* Si vacancy near the interface of coherently strained Si0.5Ge0.5 on a Si(001) substrate, 2.1 Å into the Si0.5Ge0.5 from interface 1, at a site bonded to 1 Ge + 3 Si: HSE06 hybrid DFT (remark: one site in one model; this method missed its lab check) vertical level above valence band of Si0.5Ge0.5 (charge -2 to -1) 0.50 eV, relaxation energy after the vertical transition (charge -2 to -1) 0.16 eV, mass-weighted displacement ΔQ between the charge states (-1/-2) 2.8 amu^½ Å
* a Si vacancy near the interface of SiO2 on Si0.5Ge0.5(001) strained to Si, 4.9 Å into the Si0.5Ge0.5 from interface 1, at a site bonded to 2 Ge + 2 Si: HSE06 hybrid DFT (remark: one site in one model; a nearby site is lower; a lower state of another sort isn't counted; this method missed its lab check; includes rebonding) vertical level above valence band of Si0.5Ge0.5 (charge -1 to -2) 0.68 eV, relaxation energy after the vertical transition (charge -1 to -2) 0.22 eV, vertical level above valence band of Si0.5Ge0.5 (charge -2 to -1) 0.20 eV, relaxation energy after the vertical transition (charge -2 to -1) 0.27 eV, mass-weighted displacement ΔQ between the charge states (-1/-2) 6.1 amu^½ Å